crystal; symmetry; system; theory; remark; ballistic conductance (Fermi level shifted by -0.2 eV) [G₀]; ballistic conductance (Fermi level shifted by -0.1 eV) [G₀]; ballistic conductance (Fermi level shifted by +0.1 eV) [G₀]; ballistic conductance (Fermi level shifted by +0.2 eV) [G₀]
gold dialuminide (AuAl₂); Fm3̄m; free-standing wire, 0.57 nm across and running along [110],, 6 atoms per repeat, as Al4Au2, 300 K, current along the wire; RPBE on rescaled r2SCAN geometries; "not checked against measurements; partly reconstructed from the ideal cut; run without spin, though it may be magnetic"; 2.71; 1.19; 2.43; 3.00